{"formula": "LaScCu2O2Te2", "sg": "P4mm, No. 99", "xc": "AM05+U", "remark": "doubtful", "harmonic average of the effective mass of holes over crystal directions [m₀]": 0.365}
{"formula": "Zn6HgS6Se", "sg": "R3m, No. 160", "xc": "Hartree-Fock", "V/N [Å³ per atom]": 23}
{"formula": "MoSi", "sg": "P2_13, No. 198", "xc": "TPSS", "computed Eg [eV]": 0.0}
{"formula": "Ba2SrSO6", "sg": "Fm-3m, No. 225", "xc": "HSE", "wavenumber of the lowest-lying optical phonon at the Brillouin zone centre (negative if imaginary) [1/cm]": 114.0}
{"formula": "In2Al4N3As3", "sg": "P3m1", "xc": "vdW-DF2", "density of states within about 0.4 eV of the Fermi energy [states/eV per atom]": 0.114}
{"formula": "TiTa3C2", "sg": "P3m1", "xc": "r²SCAN", "density of states within about 0.2 eV of the Fermi energy [states/eV per atom]": 0.536, "direction-averaged Drude plasma frequency [eV]": 3.425, "ωp (basal plane) [eV]": 3.359, "c-axis Drude plasma frequency [eV]": 3.555, "⟨ρλ⟩ (orientational average) [10⁻¹⁶ Ω m²]": 13.70, "bulk resistivity × MFP, basal plane [10⁻¹⁶ Ω m²]": 14.74}
{"formula": "La4Ru4Si3Ge", "sg": "I4mm", "case": "at 1 GPa", "xc": "PET-MAD-S 1.6 (machine-learned potential)", "V/N [Å³ per atom]": 21}
{"formula": "Ta2AgCu", "sg": "P4mm", "xc": "LAK", "V/N [Å³ per atom]": 17}